First-principles data

A Zn atom (bonded to 4 O at 1.90 to 2.02 Å) in amorphous Ga-Zn mixed oxide with a molar Ga-to-Zn ratio of 2:1 (melt-quench model no. 4, without defects) was studied in DFT-r2SCAN (remark: such values missed their lab check; a learned potential made the glass), where its ⁶⁷Zn quadrupole coupling C_Q (eQV_zz/h) equals 11.9 MHz and its ηQ equals 0.63.

the oxidative addition reaction CoCl2 + SiH2Cl2 → Co(SiH2Cl)Cl3 in the gas phase was studied in r²SCAN-D4//ωB97X-D3(BJ) (remark: the same calculation in ωB97M-V missed its lab check on transition metals' reaction enthalpies; a species has a lower, rearranged form; a species is a high-lying sextet, not what would really form), where its 298 K reaction enthalpy equals 175.7 kJ/mol.

Ti(CH3)Cl adsorbed on the Si/Ti-terminated Ti5Si3(0001) surface was studied in rev-vdW-DF2 (remark: this method missed its lab check; the program warned about an electronic state), where its formation energy relative to Ti(s), CH4(g), HCl(g) and H2(g) equals -2.60 eV.

Within r²SCAN+rVV10//rev-vdW-DF2, the step in which adsorbed Cu(dmap)2 gives adsorbed Cu(CH3N(CH3)CH2CH(CH2)O)(dmap) and adsorbed H on Al-terminated θ-CuAl2(001) precovered by 2.7 C2H5 per square nanometre (1.83 nm² cell, dmap: 1-dimethylamino-2-propoxide) (remark: the same calculation in rev-vdW-DF2 missed its lab check on clean surfaces' barriers; the surface itself rearranges; an adsorbed state may be short-lived) is found to have a transition-state energy relative to the adsorbed reactant of 1.58 eV.

Within rev-vdW-DF2, the band of the torsion of OH bonded to Mo (one mode per cell) at the reacting site before the step O-MoCl3(OH)* + H2O → O-MoCl2(OH)2* + HCl (earlier: MoCl5 binds at O-H and loses Cl as HCl, then H2O replaces the grafted group's Cl with OH, releasing HCl) on α-cristobalite SiO2(101) with 4.9 single silanols per nm² (1.6 nm² cell) (remark: such values missed their lab check in r2SCAN+rVV10; less sure, as it couples to atoms that were held) is found to have a harmonic frequency of 770 cm^-1.

Pca2₁ HfO2 with Ba on 3.12% and Mo on 3.12% of the cation sites (fully relaxed Hf30BaMoO64 supercell, one special quasi-random structure) was studied in DFT-HSE06 (remark: not checked against measurements; uncertain, as one strain is very soft), where its K_VRH equals 109 GPa and its polycrystalline shear modulus in the Hill approximation equals 88 GPa.

An N atom (in C8H19N2OW; bonded to C and W, and to Hf of the surface) of the adsorbed product of the step O-W(NtBu)2(NMe2)* + H2O → O-W(NtBu)2(OH)* + HNMe2 (earlier: W(NtBu)2(NMe2)2 binds at O-H and loses NMe2 as HNMe2) on hydroxylated (-111) surface of monoclinic HfO2 with 2.3 terminal and 2.3 bridging OH groups per nm² (surface concentration Γ = 0.76 nm⁻²) was studied in PBEsol ΔSCF on r²SCAN+rVV10 geometries (remark: not checked against measurements; the product may have lower forms), where its core-level N 1s binding-energy shift (relative to N bonded to C and W in gaseous W(NtBu)2(NMe2)2) equals 0.15 eV.

Within DFT-HSE06, Au replacing Al (AuAl) in AlN (charge -1, spin 1/2, about C3v symmetry, nucleus: Au with 4 N at 2.15 to 2.20 Å, part of the defect and with the most spin) (remark: transition-metal guests' couplings missed their lab check; the orbital term is left out, and may be large) is found to have a principal component of the ¹⁹⁷Au HFC tensor with the smallest absolute value of -57.6 MHz, a middle-magnitude ¹⁹⁷Au hyperfine A-tensor eigenvalue of -135 MHz, a largest-magnitude ¹⁹⁷Au hyperfine A-tensor eigenvalue of -135 MHz and a core contribution to the ¹⁹⁷Au Fermi-contact term (A1c) of -59.1 MHz.

the Si-Si + O complex at a regular bond near the Si4O5N2/Si(001) interface (depth in a-Si4O5N2 = 0.1 Å, relative to interface 2) was studied in HISS (remark: one site in one model; a metastable level in HSE06; the same calculation in HSE06 missed its lab check), where its (+2/+1) charge transition level above the Si VBM equals 0.20 eV.

hydroxylated α-Al2O3(1-102), with 4.1 terminal OH and 4.1 bridging OH per nm², after adsorbing 4.9 HF per nm² (lateral cell area of 1.22 nm²) was studied in r²SCAN+rVV10 (remark: the starting surface has a lower form), where its q_O from Bader analysis before modification, averaged over surface O that will bond to 1 added H equals -1.60 e, its mean Bader charge of surface O bonded to 1 added H, after modification equals -1.45 e, its initial mean bond distance to back-bonded Al neighbors, intact bonds, for surface O that takes up 1 added H equals 1.853 Å and its dbb(O–Al), mean over intact back bonds, after modification, surface O bonded to 1 added H equals 1.962 Å.

N on O's site near the interface of amorphous HfO2 on amorphous InGa3Zn2O8 (5.5 Å into the amorphous HfO2 from interface 1, at a site bonded to 4 Hf) was studied in DFT-HSE06 (remark: one site in one model), where its total spin magnetization in charge state +2 equals 1 μB, its shortest bond length of the N atom, to O, charge state +2 equals 1.332 Å, its atomic charge of N in the intrinsic atomic orbital basis, charge state +2 equals -0.36 e and its Hirshfeld spin moment of the N atom carrying the most spin, charge state +2 equals 0.55 μB.

The etch step (*Ge)(*GeH)2Ge• + HCl(g) → (*Ge)(*GeH)2GeCl + H(g) (the dangling bond taking Cl from HCl) on Ge(110), with one H on each top Ge atom (1.36 nm² cell) was studied in RPBE//r²SCAN+rVV10 (remark: not checked against measurements), where its pre-reaction adsorption energy, negative for a bound state equals 0.00 eV and its reaction energy ΔE = E(separated products) − E(separated reactants) equals 1.13 eV.